r²SCAN predicts that HfPtAl5 (space group P4/mmm) has a shear modulus of 64.8 GPa, a Young modulus of 166 GPa, a ν of 0.28, a crystal density of 7.09 g cm⁻³, a bulk modulus (K) of 125 GPa and an A^U of 0.20.

r²SCAN gives CaAg2Al2 (space group I4/mmm) a shear modulus of 21.0 GPa, a Young modulus of 57.2 GPa, a ν of 0.36, a crystal density of 4.95 g cm⁻³, a bulk modulus (K) of 67.9 GPa and an A^U of 0.58.